Calculated properties

Task: estimate the result of a mean-field microkinetic model on optB88-vdW//rev-vdW-DF2 (worse than guessing on published processes) for thermal ALD of TiN on N/Ti-terminated TiN(100) from Ti(N(CH3)2)3Cp, then NH3, then H2 (doses: 10 Pa for 2 s then 100 Pa for 10 s then 100 Pa for 10 s, with 5 s purges) (remark: this model missed its lab check; the model lacks some of a nitride's states, so a lack of growth may be false; growth from the precursor alone may be false; the model has no sink for the precursor's carbon, so any that stays limits growth; no growth of TiN; that may be false, as this functional puts deposition too far uphill).
Answer: net growth per cycle (GPC) of N at 100 °C 0.00 atoms/nm², net growth per cycle (GPC) of Ti at 100 °C 0.00 atoms/nm², net growth per cycle (GPC) of N at 200 °C 0.00 atoms/nm² and net growth per cycle (GPC) of Ti at 200 °C 0.00 atoms/nm²